Simulation summary

Task: estimate the HISS result for interstitial C near the interface of amorphous HfO2 on amorphous InGaZn4O7 (4.5 Å into the amorphous InGaZn4O7 from interface 2, bonded to 3 O at charge +4, bonded to 1 Ga + 2 O at charge +2) (remark: one site in one model; the glass itself may hold the carrier; not converged with the cell's size; the same calculation in HSE06 missed its lab check).
Answer: transition level above valence band of amorphous InGaZn4O7 (+4/+2) 2.79 eV

Task: estimate the HISS result for O_i near the a-Al2O3/a-InGaZn4O7 interface (5.7 Å deep in the a-InGaZn4O7 layer measured from interface 1, with bonds to 1 Ga and 2 Zn when charged +1, and to 3 Ga when charged -2) (remark: one site in one model; the defect moves or rebonds away from this site; the same calculation in HSE06 missed its lab check).
Answer: transition level above valence band of amorphous InGaZn4O7 (+1/0) 1.57 eV